First-principles data

Compound & System & Theory & Remark & Change in ideal tensile strength relative to the clean grain boundary [%] \\
\hline
substitutional P at the Σ5(210)[001] symmetric tilt grain boundary in fcc Cu & 0 K tensile test normal to the grain boundary with no lateral cell relaxation, one P atom for every 0.14 nm² of boundary, 30-site bicrystal model measuring 3.6 Å in its narrowest direction with a boundary every 12 Å & RPBE & not checked against measurements & -19.5 \\
fcc Au with Sn in place of Au at its Σ7 (321)[-111] symmetric tilt grain boundary & 0 K tensile test normal to the grain boundary with no lateral cell relaxation, one Sn atom for every 0.32 nm² of boundary, 44-site bicrystal model measuring 5.1 Å in its narrowest direction with a boundary every 12 Å & PBEsol & not checked against measurements & -23.4 \\